DFT results

the gas-phase ion-pair formation e⁻ + HCOOH → HOCO⁺ + H⁻ + e⁻, parent molecule: formic acid / PBE0-D3(BJ)//ωB97X-D3(BJ) (remark: not checked against measurements) / reaction threshold energy from thermochemistry at 0 K: 11.61 eV